Simulation summary

interstitial H near the interface of SiO2 on Si(110), 3.0 Å into the amorphous SiO2 from interface 2, bonded to 1 O at charge +1, bonded to 1 Si at charge -1 / TASK (remark: one site in one model; one charge is only metastable; its rebonding leaves an atom further out short of a bond; the H stays a proton, with its electrons on the stack's own atoms; the same calculation in HSE06 missed its lab check) / defect level (+1/0) above E_V of silicon: 1.06 eV
N vacancy with added F near the Si3N4/Si(001) interface, 0.3 Å into the amorphous Si3N4 from interface 1 / DFT (r2SCAN) (remark: one site in one model; the defect moves or rebonds away from this site; includes a wider rearrangement of the stack; the same calculation in HSE06 missed its lab check) / defect level (+2/+1) above E_V of silicon: 0.06 eV
interstitial H near the interface of HfO2/SiO2 on Si(110), 3.4 Å into the Si from interface 1, the upper (110) face of Si against SiO2, bonded to 2 Si at charge +1, bonded to 1 Si at charge -1 / HISS (remark: one site in one model; its depth differs with its charge; the same calculation in HSE06 missed its lab check) / defect level (+1/-1) above E_V of silicon: 1.14 eV
N substituting for Si near the interface between Si4O5N2 and Si(001), 3.9 Å into the Si from interface 1 / DFT (r2SCAN) (remark: one site in one model; the same calculation in HSE06 missed its lab check) / defect level (0/-1) above E_V of silicon: 0.68 eV